DFT results

1. the aqueous conversion of [Ta(C2H4O2)(OH)3(H2O)] (octahedral, singlet, ligand bound by 2 alcohol O) to [Ta(C2H5O2)(OH)4] (octahedral, singlet, ligand bound by 1 alcohol O and 1 alcohol OH, protonated at coordinated alcohol O), balanced by liquid water; ligand, in any protonation state: ethylene glycol: ωB97M-V/SMD//B3LYP-D4 with 12 explicit outer waters and a learned potential's vibrations (remark: not checked against measurements; unsure by about 10 kJ/mol) standard Gibbs free energy change at 25 °C 17.0 kJ mol⁻¹
2. aqueous conversion of [Ru(C6H6NO6)(H2O)2] (octahedral, doublet, ligand bound by 1 amine N and 3 carboxyl O) to [Ru(C6H7NO6)(OH)(H2O)2] (octahedral, doublet, ligand bound by 1 amine N and 2 carboxyl O, protonated at carboxyl O), balanced by liquid water; ligand, in any protonation state: nitrilotriacetate: ωB97M-V/SMD//B3LYP-D4 with no outer waters (remark: not checked against measurements) standard Gibbs free energy change at 25 °C 27.2 kJ mol⁻¹